Simulation summary

Q: What does PBEsol on HSE06 geometries give for cadmium substituting for gallium neighboring manganese substituting for gallium (CdGa–MnGa) in wurtzite GaN (charge -1, spin 2, about Cs symmetry, nucleus: Ga with 4 N at 1.91 to 1.95 Å, 3.21 Å from the atom with the most spin, mean of 2 alike) (remark: the isotropic part lacks core polarization)?
A: The isotropic ⁶⁹Ga hyperfine coupling a is 14.2 MHz and the axial ⁶⁹Ga hyperfine coupling b (A∥ = a + 2b) is 0.84 MHz.

Q: What does hybrid DFT (HSE06) give for magnesium substituting for gallium neighboring tin substituting for gallium (MgGa–SnGa) in beta-Ga₂O₃ (C2/m) (charge +1, spin 1/2, on the Ga site with 6 O at a mean 2.00 Å and the Ga site with 6 O at a mean 2.00 Å, about C1 symmetry, nucleus: Ga with 6 O at 1.93 to 2.09 Å, 2.09 Å from the atom with the most spin) (remark: the isotropic part lacks core polarization)?
A: The isotropic ⁶⁹Ga hyperfine coupling a is -41.3 MHz and the axial ⁶⁹Ga hyperfine coupling b (A∥ = a + 2b) is -0.34 MHz.